Calculated properties

HISS predicts that a neutral Rb vacancy (site 1 of 2) in RbTe (P-62m) (36-atom cell) (remark: doubtful) has a M_tot per cell of 1 μB.
r2SCAN meta-GGA gives a neutral Zn vacancy (site 2 of 3) in ZnO (R3m) (24-atom cell) a M_tot per cell of 1.947 μB and a maximum local spin moment of 0.395 μB.
PBEsol+D3(BJ) predicts that Te substituting for Br (site 2 of 2) in K2SrSnBr6 (R3) (16.7% Te) (remark: doubtful) has a M_tot per cell of 0.500 μB and a maximum local spin moment of 0.320 μB.
r2SCAN meta-GGA predicts that substitutional lead on the niobium site in m-LaNbO4 (1-in-4 replacement) has a M_tot per cell of 1 μB and a maximum local spin moment of 0.124 μB.
DFT (PBEsol) predicts that Sb substituting for Zn (site 1 of 2) in CdZn3S4 (P-4m2) (1 in 12) has a M_tot per cell of 0.926 μB and a maximum local spin moment of 0.246 μB.
MS-B86bl predicts that a neutral lithium interstitial in Ba2Zr3O8 (C2/m, No. 12) (supercell size: 26 atoms) (remark: doubtful: the moment doesn't fit the electron count, so bands are partly filled on this k-mesh) has a M_tot per cell of 0.559 μB and a maximum local spin moment of 0.124 μB.
TASK gives substitutional germanium on the phosphorus site in Al4PAs3 (P-4m2, No. 115) (1-in-4 replacement) (remark: doubtful) a M_tot per cell of 0.333 μB and a maximum local spin moment of 0.050 μB.
r2SCAN meta-GGA gives substitutional cadmium on the scandium site in wolframite-type ScTaO4 (P2/c, No. 13) (1-in-4 replacement) a M_tot per cell of 1 μB and a maximum local spin moment of 0.198 μB.
r2SCAN meta-GGA predicts that substitutional niobium on the tin site in Ba3MnSn2O9 (P-3m1, No. 164) (1-in-4 replacement) has a M_tot per cell of 7 μB and a maximum local spin moment of 3.381 μB.
DFT (PBEsol) gives substitutional platinum on the lead site in rock-salt PbSe (1-in-16 replacement) (remark: doubtful) a M_tot per cell of 0.408 μB and a maximum local spin moment of 0.101 μB.
DFT (PBEsol) gives substitutional iron on the gallium site in MAX-phase Ti2GaC (1-in-8 replacement) (remark: doubtful) a M_tot per cell of 1.859 μB.
SOGGA11 predicts that substitutional manganese on the silver site in AgGaPtO4 (Imma, No. 74) (1-in-4 replacement) (remark: doubtful: the moment doesn't fit the electron count, so bands are partly filled on this k-mesh) has a M_tot per cell of 4.263 μB and a maximum local spin moment of 4.385 μB.
optB88-vdW predicts that substitutional indium on the lead site (next to 6 Se) in Pb5S2Se3 (C2/m, No. 12) (1-in-15 replacement) (remark: doubtful) has a M_tot per cell of 0.001 μB and a maximum local spin moment of 0.000 μB.
v2-sregTM predicts that substitutional copper on the magnesium site in MgAlNO (Pca21, No. 29) (1-in-8 replacement) has a M_tot per cell of 0.995 μB and a maximum local spin moment of 0.566 μB.
DFT (PBEsol) predicts that substitutional zinc on the tungsten site in BaWO4 (C2/c, No. 15) (1-in-4 replacement) has a M_tot per cell of 4 μB and a maximum local spin moment of 0.762 μB.
DFT (PBEsol) gives Ga substituting for Co in CdCo2F6 (P-31m) (1 in 6) (remark: doubtful: it relaxed to a cell whose proportions differ from the given one's by over 8%) a M_tot per cell of 14.07 μB and a maximum local spin moment of 2.516 μB.